CaRu$_{2}$P$_{2}$ (I4/mmm, no. 139) (in the CaRu$_{2}$As$_{2}$ lattice) was studied in PBEsol, where its mean nearest-neighbour (NN) spacing equals 2.542 Å and its mean distance between the phosphorus site and the 5 closest atoms equals 2.466 Å.
LuPtSb (F$\bar{4}$3m, no. 216) (in the LuNiSb lattice) was studied in PBEsol, where its mean nearest-neighbour (NN) spacing equals 2.678 Å and its mean distance between the platinum site and the 8 closest atoms equals 2.678 Å.
V3CdN (Pm-3m) (on the lattice of Ni3CdN) was studied in PBEsol, where its mean nearest-neighbour (NN) spacing equals 2.056 Å and its mean distance between the vanadium site and the 2 closest atoms equals 1.899 Å.
Pd$_{3}$Cu$_{3}$Sn$_{2}$ (P$\bar{6}$m2, no. 187) (in the Ni$_{3}$Cu$_{3}$Sn$_{2}$ lattice) was studied in PBEsol, where its mean nearest-neighbour (NN) spacing equals 2.603 Å and its mean distance between the palladium site and the 12 closest atoms equals 2.638 Å.